{"formula": "individual Pd atom on the (110) surface of Rh", "xc": "GGA-PBEsol", "distance to the nearest Rh atom (at its lowest site) [Å]": 2.59, "height above the clean surface's outermost atom (at its lowest site) [Å]": 1.33, "Bader charge (at its lowest site) [e]": -0.12, "magnitude of its Hirshfeld spin moment (at its lowest site) [μB]": 0.00}